| crystal | space group | case | method | remark | ΔE_f [eV] |
|---|---|---|---|---|---|
| Rb2NiF4 | I4/mmm | neutral Ni vacancy, 28-atom cell, from the pure elements | r2SCAN meta-GGA | - | 4.42 |
| monoclinic PtSeTe | P2₁/m, monoclinic | point defect Pt(Se)×, 24-atom cell, from the pure elements | PET-MAD-S 1.6 (machine-learned potential) | doubtful: it relaxed to a cell whose proportions differ from the given one's by over 8% | 1.62 |
| orthorhombic Ag₃VF₈ | C222, orthorhombic | point defect v(Ag)× (2-fold site), 36-atom cell, from the pure elements | HSE06 hybrid DFT | doubtful: it includes the strain energy of another functional's geometry | 1.21 |
| trigonal Zr₃RhGa₅ | P31m, trigonal | point defect V(Zr)×, 27-atom cell, from the pure elements | HSE06 hybrid DFT | doubtful: it includes the strain energy of another functional's geometry | 2.67 |
| orthorhombic YScAg₄ | Cmmm, orthorhombic | point defect Sc(Ag)× (next to 5 Ag, 3 Sc and 2 Y), 36-atom cell, from the pure elements | r2SCAN meta-GGA | - | 1.19 |
| Ga6AlAsSb6 | Imm2 | neutral Al interstitial, 28-atom cell, from the pure elements | r²SCAN+D4 | doubtful: it includes the strain energy of another functional's geometry | 2.68 |
| monoclinic Ca₂CrTaO₆ | C2/m, monoclinic | point defect V(Ca)×, 40-atom cell, from the pure elements | r²SCAN+rVV10 | not the ground state | 7.34 |
| tetragonal RbIn₄ | I4/mmm, tetragonal | point defect In(Rb)×, 25-atom cell, In-rich | GAM | doubtful: it includes the strain energy of another functional's geometry | 1.48 |
| monoclinic ordered Hg₀.₁₂₅Zn₀.₈₇₅S | Cm, monoclinic | point defect V(S)× (site 3 of 8), 32-atom cell, from the pure elements | r2SCAN meta-GGA | - | 4.03 |
| rhombohedral CdCrF₆ | R3̄, rhombohedral | point defect Cd(Cr)×, 32-atom cell, from the pure elements | r2SCAN meta-GGA | - | 7.05 |
| triclinic CuGeF₆ | P1̄, triclinic | point defect V(F)× (site 2 of 3), 32-atom cell, from the pure elements | SevenNet-l3i5 (machine-learned potential) | - | 2.81 |
| trigonal GeSi₁₁ | P31m, trigonal | point defect Ge(Si)× (site 4 of 5), 36-atom cell, Si-rich | SevenNet-l3i5 (machine-learned potential) | - | -0.31 |